Compound & System & Method & Remark & Result \\
\hline
amorphous InGaZnO4 with 6.9 OH per nm² & C atom (bonded to 2 H and C, and to O of the surface) of intact adsorbed C2H4, coverage 0.86 per nm² & r²SCAN+rVV10 & one small patch, and a learned potential made the glass; the surface is metastable, as it has a lower form; a bond of the surface opens & C-H bond distance 1.09 angstrom; d(C–C) 1.53 angstrom; interatomic distance of the C-O bond (adsorbate to substrate) 1.44 angstrom; height relative to the topmost heavy atom of the surface before adsorption 0.8 angstrom \\
amorphous SiO2 with 4.1 OH per nm² & reaction [C2H3O2]* + Ru(EtCp)(NC4H4) → EtCp* + [C2H3O2]Ru(NC4H4) (Ru(EtCp)(NC4H4) = (ethylcyclopentadienyl)(pyrrolyl)ruthenium) at a full inhibitor layer of acetic acid (bound by AcOH + OH* → C2H3O2* + H2O; 3.4 per nm²), 1.45 nm² cell, gas at 10 Pa & transition-state theory on optB88-vdW//r²SCAN+rVV10 & not checked against measurements; a higher saddle may lie on the way; from a constrained structure, not a true saddle; one patch of a glass that a learned potential made; the by-product is still bonded; the slab has a lower form; with estimated vibrations & common logarithm of the net per-site reaction rate in s⁻¹ at 150 °C, competition from other reactions ignored -25.2; common logarithm of the net per-site reaction rate in s⁻¹ at 250 °C, competition from other reactions ignored -19.9; common logarithm of the net per-site reaction rate in s⁻¹ at 350 °C, competition from other reactions ignored -16.6 \\